Calculated properties

crystal; case; theory; remark; result
Si(100)-(2×1), with one H on each dimer atom, carrying the product of Ru(dmbd)(CO)3 → Ru(dmbd)(CO)2* + CO; reaction Ru(dmbd)(CO)2* + H2 → RuH(CO)2(dmbd·H)* (and then RuC8H12O2 leaves to the gas), 1.18 nm² supercell, gas pressure 10 Pa; transition-state theory on optB88-vdW//r2SCAN+rVV10; "not checked against measurements; an approximate top, which may be no true saddle"; "Arrhenius activation energy of the reaction from the adsorbed state at 250 °C 1.13 eV; decadic logarithm of the rate coefficient in s⁻¹ for reaction out of the adsorbed state at 250 °C 1.8; common logarithm of the rate coefficient for the reverse process (per second) at 250 °C 8.0; log10 of the reaction probability per surface collision at 250 °C -10.7"
bare TiN(100) slab; bis(acetylacetonato)dicarbonylruthenium adsorbed, lateral cell area: 1.78 nm²; rev-vdW-DF2//r2SCAN+rVV10; "not checked against measurements; the adsorbed molecule has a nearly broken bond"; E_ads of the molecule (negative = bound) -2.96 eV
a-HfO2 (6.7 OH/nm²); "reaction [CH3S]* + HfCl4 → Cl* + [CH3S]HfCl3 at a full inhibitor layer of methanethiol (bound by MeSH + OH* → CH3S* + H2O; 3.3 per nm²), 1.19 nm² supercell, gas pressure 10 Pa"; transition-state theory on HSE06-D3(BJ)//r2SCAN+rVV10; "not checked against measurements; from a constrained structure, not a true saddle; in the adsorbed product the ligand only bridges to the surface; one patch of a glass that a learned potential made; the constraint may raise the top; the products lie above the transition state; with estimated vibrations"; "log10 of the site-normalised net rate (s⁻¹) at 150 °C, parallel reactions not considered -2.6; log10 of the site-normalised net rate (s⁻¹) at 250 °C, parallel reactions not considered 1.5; log10 of the site-normalised net rate (s⁻¹) at 350 °C, parallel reactions not considered 3.4"
clean (111) surface of copper; "reaction C4H11O3Si* + H2O → Si(nBu)(OH)3 + OH* at a full inhibitor layer of butyltrihydroxysilane (bound by Si(nBu)(OH)3 → SiC4H11O3* + ½ H2; 5.4 per nm²), lateral cell area: 1.48 nm²"; r2SCAN+rVV10; this method missed its lab check on layers' densities and losses; "reaction energy to the adsorbed products, relative to the separated reactants 0.36 eV; energy of the separated products relative to the separated reactants 1.57 eV; energy cost of desorbing the volatile by-product 1.21 eV"
a-SiO2 (4.1 OH/nm²); "bis(1-dimethylamino-2-propoxo)nickel adsorbed on a full inhibitor layer of (dimethylamino)trimethylsilane (bound by SiMe3(NMe2) + H* → SiC3H9* + C2H7N; 2.8 per nm²), less one molecule per cell,, 1.45 nm² supercell, gas pressure 10 Pa"; transition-state theory on ωB97M-V//r2SCAN+rVV10; "not checked against measurements; one patch of a glass that a learned potential made; the slab has a lower form; with estimated vibrations"; log10 of the equilibrium site occupancy (fraction of sites) by the intact molecule at 250 °C, neglecting reactions -5.8
Ge(100)-(2×1), with one H on each dimer atom; reaction HfCl4 → HfCl3* + Cl*, 1.28 nm² cell, gas at 10 Pa; transition-state theory on HSE06-D3(BJ)//r2SCAN+rVV10; "r2SCAN+rVV10 missed its lab check on sticking probabilities; with estimated vibrations"; decadic logarithm of the rate coefficient in s⁻¹ for reaction out of the adsorbed state at 250 °C -5.1
clean (110) surface of tungsten; "reaction C2H6Si* → CH3* + CH3Si* at a full inhibitor layer of dichlorodimethylsilane (bound by SiMe2Cl2 → SiC2H6* + 2 Cl*; 2.0 per nm²), lateral cell area: 1.48 nm²"; transition-state theory on rev-vdW-DF2//r2SCAN+rVV10; "r2SCAN+rVV10 missed its lab check on layers' densities and losses; faster ways of decomposing weren't searched; other bonds change too; the product can fall back, so it assumes a further step that takes 1 s; the products may lie far above their lowest places; with estimated vibrations"; "log10 of the site-normalised net rate (s⁻¹) at 150 °C, parallel reactions not considered 1.3; log10 of the site-normalised net rate (s⁻¹) at 250 °C, parallel reactions not considered 1.0; log10 of the site-normalised net rate (s⁻¹) at 350 °C, parallel reactions not considered 0.8; log10 of the site-normalised net rate (s⁻¹) at 450 °C, parallel reactions not considered 0.6"
clean (0001) surface of ruthenium; "reaction Hf(NMe2)4 → C8H23HfN4* + H* (by C-H scission; Hf(NMe2)4 = tetrakis(dimethylamido)hafnium) at a full inhibitor layer of butyltrihydroxysilane (bound by Si(nBu)(OH)3 → SiC4H11O3* + ½ H2; 5.1 per nm²), 1.57 nm² supercell, gas pressure 10 Pa"; transition-state theory on optB88-vdW//r2SCAN+rVV10; "not checked against measurements; from a constrained structure, not a true saddle; the final products' energy is unknown; with estimated vibrations"; "log10 of the site-normalised net rate (s⁻¹) at 150 °C, parallel reactions not considered -81.0; log10 of the site-normalised net rate (s⁻¹) at 250 °C, parallel reactions not considered -66.8; log10 of the site-normalised net rate (s⁻¹) at 350 °C, parallel reactions not considered -57.1"
amorphous Al2O3 (7.2 OH per nm²) that has undergone O-H* + MoO2Br2 → O-MoO2Br* + HBr; reaction MoO2Br* + H2 → MoHO2* + HBr, 1.11 nm² supercell, gas pressure 10 Pa; transition-state theory on optB88-vdW//r2SCAN+rVV10; "not checked against measurements; one patch of a glass that a learned potential made; the slab has a lower form"; "Arrhenius activation energy of the reaction from the adsorbed state at 250 °C 1.64 eV; decadic logarithm of the rate coefficient in s⁻¹ for reaction out of the adsorbed state at 250 °C -5.1; common logarithm of the rate coefficient for the reverse process (per second) at 250 °C 7.5; Arrhenius activation energy for product desorption into the gas phase at 250 °C 0.29 eV; log10 k in s⁻¹ for the product desorption step at 250 °C 11.4; log10 of the reaction probability per surface collision at 250 °C -17.9"